According to ωB97X-D3(BJ), the gas-phase reaction Ru(C2H5)Cp(CO)2 + cyclo[OSiH2OSiH2OSiH2] → Ru(OSiH2OSiH2OSiH2CH2CH3)Cp(CO)2 (second reactant: a molecular model of a siloxane ring of three Si; surface modeled: silica) has a reaction entropy at 298 K and 1 bar of -157.3 J/(mol K) and a zero-point contribution to the reaction enthalpy of -0.8 kJ/mol.
According to ωB97X-D3(BJ), the gas-phase ligand exchange Ir(MeCp)(chd) + Al(CH3)3 → Ir(CH3)(chd) + Al(MeCp)(CH3)2 (chd: 1,3-cyclohexadiene) has a reaction entropy at 298 K and 1 bar of 17.5 J/(mol K) and a zero-point contribution to the reaction enthalpy of -1.4 kJ/mol.
At the ωB97X-D3(BJ) level, the abstraction reaction SiH2Cl2 + CH3 → SiHCl2 + CH4 in the gas phase shows a reaction entropy at 298 K and 1 bar of 0.6 J/(mol K) and a zero-point contribution to the reaction enthalpy of 14.8 kJ/mol.
According to ωB97X-D3(BJ), the formation of Mo(OH)2Cl4 from MoOCl4 and H2O via gas-phase addition has a reaction entropy at 298 K and 1 bar of -148.1 J/(mol K) and a zero-point contribution to the reaction enthalpy of 7.9 kJ/mol.
According to ωB97X-D3(BJ), the gas-phase reaction between TiCl4 and SiH2 yielding the insertion product Ti(SiH2Cl)Cl3 has a reaction entropy at 298 K and 1 bar of -132.6 J/(mol K) and a zero-point contribution to the reaction enthalpy of 15.1 kJ/mol.
According to ωB97X-D3(BJ), the protonolysis reaction SiH2Cl2(g) + (CH3)2NNH2(g) → SiHCl2NHN(CH3)2(g) + H2(g) has a reaction entropy at 298 K and 1 bar of -48.5 J/(mol K) and a zero-point contribution to the reaction enthalpy of -20.9 kJ/mol.
According to ωB97X-D3(BJ), the protonolysis reaction Al(CH3)2Cl(g) + HI(g) → Al(CH3)2I(g) + HCl(g) has a reaction entropy at 298 K and 1 bar of -1.2 J/(mol K) and a zero-point contribution to the reaction enthalpy of 2.3 kJ/mol.
At the ωB97X-D3(BJ) level, the protonolysis reaction AlCl3(g) + H2O2(g) → Al(OOH)Cl2(g) + HCl(g) shows a reaction entropy at 298 K and 1 bar of -11.1 J/(mol K) and a zero-point contribution to the reaction enthalpy of -8.8 kJ/mol.
At the ωB97X-D3(BJ) level, the gas-phase reaction CH3C(O)OH + cyclo[OSiH2OSiH2OSiH2] → CH3C(O)OSiH2OSiH2OSiH2OH (second reactant: a molecular model of a siloxane ring of three Si; surface modeled: silica) shows a reaction entropy at 298 K and 1 bar of -145.3 J/(mol K) and a zero-point contribution to the reaction enthalpy of 2.7 kJ/mol.
According to ωB97X-D3(BJ), the gas-phase oxidative addition Ru(cod)(CO)2 + H2 → RuH2(cod)(CO)2 (cod: 1,5-cyclooctadiene) has a reaction entropy at 298 K and 1 bar of -130.2 J/(mol K) and a zero-point contribution to the reaction enthalpy of 20.9 kJ/mol.
According to ωB97X-D3(BJ), the gas-phase ligand exchange Ni(CH2CHCH2)2 + Si2H6 → NiH(CH2CHCH2) + CH2CHCH2SiH2SiH3 has a reaction entropy at 298 K and 1 bar of 48.3 J/(mol K) and a zero-point contribution to the reaction enthalpy of -1.8 kJ/mol.
According to ωB97X-D3(BJ), the ligand redistribution Rh(CH2CHCH2)3(g) + AlH3(g) → RhH(CH2CHCH2)2(g) + AlH2(CH2CHCH2)(g) has a reaction entropy at 298 K and 1 bar of 46.4 J/(mol K) and a zero-point contribution to the reaction enthalpy of 1.0 kJ/mol.